amorphous Si3N4 with 4.3 NH2 and 4.3 NH per nm², (diisopropylamino)silane adsorbed, 1.16 nm² cell, gas at 10 Pa
functional: transition-state theory on optB88-vdW//r2SCAN+rVV10
remark: not checked against measurements; one patch of a glass that a learned potential made; the slab has a lower form
log10(equilibrium coverage) of the molecularly adsorbed species at 250 °C, as a fraction of sites and with reactions neglected: -6.7

a-SiO2 with a surface OH coverage of 4.1 per nm², tetrakis(dimethylamido)hafnium adsorbed on a full inhibitor layer of butylphosphonic acid (bound by BuPO3H2 + OH* → PC4H10O3* + H2O; 3.4 per nm²), 1.45 nm² surface unit cell, gas-phase pressure of 10 Pa
functional: transition-state theory on rev-vdW-DF2//r2SCAN+rVV10
remark: not checked against measurements; one patch of a glass that a learned potential made; the slab has a lower form; with estimated vibrations
log10(equilibrium coverage) of the molecularly adsorbed species at 250 °C, as a fraction of sites and with reactions neglected: -10.3

clean W(110), tetrakis(dimethylamido)hafnium adsorbed on a full inhibitor layer of acetylacetone (enol) (bound by Hacac → C5H7O2* + ½ H2; 2.7 per nm²), less one molecule per cell,, 1.48 nm² surface unit cell, gas-phase pressure of 10 Pa
functional: transition-state theory on r2SCAN+rVV10
remark: not checked against measurements; with estimated vibrations
log10(equilibrium coverage) of the molecularly adsorbed species at 250 °C, as a fraction of sites and with reactions neglected: -7.2

clean Ru(0001), tricarbonyl(trimethylenemethane)ruthenium adsorbed on a full inhibitor layer of pentanenitrile (bound by BuCN → C5H8N* + ½ H2; 2.5 per nm²), less one molecule per cell,, 1.57 nm² surface unit cell, gas-phase pressure of 10 Pa
functional: transition-state theory on rev-vdW-DF2//r2SCAN+rVV10
remark: not checked against measurements; with estimated vibrations
log10(equilibrium coverage) of the molecularly adsorbed species at 250 °C, as a fraction of sites and with reactions neglected: 0.0

clean Cu(111), HfCl4 adsorbed on a full inhibitor layer of butylamine (bound by BuNH2 → C4H10N* + ½ H2; 6.1 per nm²), less one molecule per cell,, 1.48 nm² surface unit cell, gas-phase pressure of 10 Pa
functional: transition-state theory on r2SCAN+rVV10
remark: not checked against measurements; the adsorbed precursor has a lower state, perhaps behind a barrier; with estimated vibrations
log10(equilibrium coverage) of the molecularly adsorbed species at 250 °C, as a fraction of sites and with reactions neglected: -9.0

a-Al2O3 with a surface OH coverage of 7.2 per nm², Mo(C6H6)2 adsorbed on a full inhibitor layer of (dimethylamino)trimethylsilane (bound by SiMe3(NMe2) + H* → SiC3H9* + C2H7N; 2.7 per nm²), less one molecule per cell,, 1.11 nm² surface unit cell, gas-phase pressure of 10 Pa
functional: transition-state theory on r2SCAN+rVV10
remark: not checked against measurements; a structure isn't fully relaxed; one patch of a glass that a learned potential made; the slab has a lower form; with estimated vibrations
log10(equilibrium coverage) of the molecularly adsorbed species at 250 °C, as a fraction of sites and with reactions neglected: -3.7